DFT results

H<sub>3</sub>ISr<sub>2</sub> in P-3m1 by DFT-PBE => electron effective mass 0.58 m_e
AgH<sub>2</sub>Li in R-3m by PBE+D3 => electron effective mass 0.17 m_e
NaCl-type BrRb, ε_[001] = -2%, uniaxial by r2SCAN+D3(BJ) => electron effective mass 0.38 m_e
AlInO<sub>3</sub> in R3c, (10-10) in-plane biaxial strain of -0.5% by DFT (LDA) => electron effective mass 0.28 m_e